1. Ge1 Pt1 Te1 (space group Pca21, #29): r2SCAN+rVV10 bulk modulus K 125 GPa